Computed values

At the vdW-DF2 level, Lu in P63/mmc (at 2 GPa) (remark: doubtful) shows an average band velocity magnitude at EF of 2.903 10⁵ m/s. According to GGA-PBE, intermetallic NiAg2Al5 in Pmm2, no. 25 ((001) biaxial strain, ε = -1.2%) has a DOS within ~0.2 eV of EF of 0.380 states/eV per atom.